First-principles data

We ran MS1 on the (001) surface of InBr2 [Pnna] (10.3 Å film) and found that its electron affinity (EA) is 3.60 eV.

We ran DFT (r2SCAN) on a neutral Sb_Ag center in Ag2V3SbS6 [#189] (cell size N_atoms = 36) and found that its greatest distance moved by any host atom is 0.076 Å.

We ran rVV10 on a two-dimensional crystal of VTi2Se6 [#12] (N = 2 layers) and found that its net magnetic moment μ is 0.14 μB/atom.

When an In_Ga center (site 1 of 4) in Ga6PAs5 [#25] (1 in every 24 substituted) is calculated with DFT-LDA, the theoretical largest spacing between adjacent energy levels near the Fermi level is 0.366 eV and the theoretical HOMO-LUMO gap is 0.366 eV.

We ran DFT (PBEsol) on the (100) facet of NiZr4Ge [#97] (d_slab = 13.0 Å) and found that its specific surface energy is 2.21 J m⁻².

When a neutral C vacancy in Y4CNS2 [P-3m1] (32-atom cell) is calculated with DFT (r2SCAN), the density of states within about 0.4 eV of the Fermi energy is 0.358 states/eV per atom.

We ran PET-MAD-S 1.6 (machine-learned potential) on Al substituting for Si (6-fold site) in ZrNi6Si4 [P-6m2] (1 in 12) and found that its substitution energy is 0.40 eV.

When the (11-20) facet of GeSi6C [#160] (d_slab = 5.5 Å) is calculated with BLYP, the theoretical energy gap is 0.00 eV.

We ran DFT (PBEsol) on an In_Ga center in GaAu2PdSc4 [#166] (1 in every 4 substituted) and found that its density of states within about 0.4 eV of the Fermi energy is 0.753 states/eV per atom.

When O substituting for P in Al5P2Sb3 [I-4m2] (1 in 10) is calculated with mTASK (remark: doubtful: the result may have an error that comes from the set-up or the analysis), the maximum atom-resolved spin moment is 0.165 μ_B.

When Cu2ZnSiS2Se2 [C2] is calculated with DFT (PBEsol), the Voigt–Reuss–Hill shear modulus is 33.54 GPa, the isotropic Young's modulus in the Voigt–Reuss–Hill (VRH) scheme is 88.60 GPa and the Poisson's ratio (Voigt–Reuss–Hill average) is 0.321.

When Ti4CO5 [#12] is calculated with DFT (PBEsol), the density of states within about 0.2 eV of the Fermi energy is 0.399 states/eV per atom, the Voigt–Reuss–Hill shear modulus is 87.77 GPa, the isotropic Young's modulus in the Voigt–Reuss–Hill (VRH) scheme is 219.8 GPa, the Poisson's ratio (Voigt–Reuss–Hill average) is 0.252, the longitudinal sound speed in the polycrystalline material is 7.754 km/s and the polycrystalline shear wave velocity is 4.463 km/s.

When ordered Ta0.25Nb0.75NO [#8] is calculated with DFT-LDA, the average electron effective mass is 0.77 m_0.

When RuW3Ni2Cu2Al8 [Fmmm] is calculated with PET-OMat-S (machine-learned potential), the elastic Debye temperature θD is 373.1 K.

We ran DFT (r2SCAN) on a Bi_Fe center in FeCu3S4 [#121] (1 in every 4 substituted) and found that its a-axis lattice constant is 5.270 Å, its cell length c is 10.50 Å, its average of the 4 shortest interatomic distances from the doping site is 2.569 Å and its relative change in volume per atom is 3.474 %.

We ran hybrid DFT (HSE06) on the (110) facet of zircon-type scandium vanadate [#141] (d_slab = 4.8 Å) and found that its VBM depth below vacuum is 8.85 eV.

When ZnGeH6 [R-3] is calculated with hybrid DFT (HSE06), the density of states within about 0.4 eV of the Fermi energy is 0.077 states/eV per atom.

When a Ru_Rh center (site 1 of 2) in Rh3Ir [#139] (1 in every 24 substituted) is calculated with hybrid DFT (HSE06) (remark: doubtful: it includes the strain energy of another functional's geometry), the substitution energy is 0.13 eV.

When the (0001) surface of CoAl3 [P63/mmc] (11.2 Å film) is calculated with hybrid DFT (HSE06), the work function φ is 3.57 eV.

When Pt2FeW [#139] is calculated with DFT (PBEsol), the net magnetic moment μ is 0.50 μB/atom.

When a sheet of Ca2MnBr6 [C2/m] (2 layers) is calculated with SCAN, the net magnetic moment μ is 0.56 μB/atom.

When a W_V center in Au3V [#59] (1 in every 8 substituted) is calculated with DFT (PBEsol), the substitution energy is 1.66 eV.

We ran DFT (r2SCAN) on a neutral Va_Ge center in Pd3BaGe [#74] (30-atom supercell, referenced to the pure elements) and found that its E_form is 2.62 eV.

When a Se_Mg center in magnesium metasilicate post-perovskite [#63] (1 in every 6 substituted) is calculated with hybrid DFT (HSE06), the substitution energy is 8.55 eV.